Calculated properties

rev-vdW-DF2 run on (CH3)2NNH2 coadsorbed with acac on Mo(110) (acac preadsorbed at 2.3 nm⁻²), 1.75 nm² cell, acac: acetylacetonate (remark: the layer has a lower arrangement that the search missed) finished: shortest bond from adsorbate N to surface Mo = 2.29 Å, longest C-N bond length within the adsorbate = 1.48 Å, N-N bond length within the adsorbate = 1.48 Å